Ra2NI (P-3m1) was studied in r2SCAN+rVV10, where its net moment equals 0.00 μB per atom.
Within r2SCAN meta-GGA, CuOsZr4 (I422, #97) is found to have a net moment of 0.00 μB per atom.
InNi2SbZr2 (P-4m2, #115) was studied in r2SCAN+rVV10, where its net moment equals 0.00 μB per atom.
Within r2SCAN meta-GGA, InLi3P2 (I-42d, #122) is found to have a net moment of 0.00 μB per atom.
Within DFT-LDA, InPd3 (P4/mmm, #123) is found to have a net moment of 0.00 μB per atom.
Within r2SCAN meta-GGA, brannerite-type CdO6V2 is found to have a net moment of 0.00 μB per atom.
Within r2SCAN+rVV10, NaSe4Tl3 (P4/mcc, #124) is found to have a net moment of 0.00 μB per atom.
Within r2SCAN meta-GGA, LiAlB4 (P6/mmm) is found to have a net moment of 0.00 μB per atom.
Within r2SCAN+rVV10, S2TeZr (P21/m, #11) is found to have a net moment of 0.00 μB per atom.
Ca2GeSn2Te5 (R-3m, #166) was studied in r2SCAN meta-GGA, where its net moment equals 0.00 μB per atom.
β-B2O3 (Cmc21) was studied in DFT (PBEsol), where its net moment equals 0.00 μB per atom.
AuBaHSe (R3m, #160) was studied in HSE06 hybrid DFT, where its net moment equals 0.00 μB per atom.
Within r2SCAN+rVV10, AgBrF4 (I4/mcm, #140) is found to have a net moment of 0.00 μB per atom.
Within r2SCAN+D4, CuLiS (Cmcm, #63) is found to have a net moment of 0.00 μB per atom.
CsCuF5H (Ama2, #40) was studied in r2SCAN meta-GGA, where its net moment equals 0.00 μB per atom.
Within DFT (PBEsol), O3SrZn2 (Cmc21, #36) is found to have a net moment of 0.00 μB per atom.
Within DFT (PBEsol), BCaMg4 (P-3m1, #164) is found to have a net moment of 0.00 μB per atom.
S7Sc2Zr3 (C2/m, #12) was studied in r2SCAN meta-GGA, where its net moment equals 0.00 μB per atom.
Within r2SCAN+rVV10, KH2Br3 (C2/c) is found to have a net moment of 0.00 μB per atom.
Within r2SCAN meta-GGA, H6K2Ti (Fm-3m, #225) is found to have a net moment of 0.00 μB per atom.
Within r2SCAN+rVV10, AgCrKO4 (P63, #173) is found to have a net moment of 0.00 μB per atom.
Au3SiTl (Amm2, #38) was studied in r2SCAN meta-GGA, where its net moment equals 0.00 μB per atom.
Br3NbO (C2, #5) was studied in r2SCAN+rVV10, where its net moment equals 0.00 μB per atom.
Within r2SCAN+rVV10, CuLu4Te8 (Pm, #6) is found to have a net moment of 0.00 μB per atom.
Ga3GeZr4 (Pmm2, #25) was studied in r2SCAN meta-GGA, where its net moment equals 0.00 μB per atom.
SrCa3Pt (Cmmm) was studied in r2SCAN meta-GGA, where its net moment equals 0.00 μB per atom.
Within r2SCAN meta-GGA, Ga5Mg3 (P4/mmm, #123) is found to have a net moment of 0.00 μB per atom.
Within r2SCAN meta-GGA, O4PtSn (P2/m, #10) is found to have a net moment of 0.00 μB per atom.
B2Hg3O6 (R-3c, #167) was studied in r2SCAN meta-GGA, where its net moment equals 0.00 μB per atom.
Within r2SCAN meta-GGA, Ge3O25P6Si2 (P-31c, #163) is found to have a net moment of 0.00 μB per atom.
C14 Os2Zr was studied in r2SCAN meta-GGA, where its net moment equals 0.00 μB per atom.
Within r2SCAN meta-GGA, O4RbRe (I-4, #82) is found to have a net moment of 0.00 μB per atom.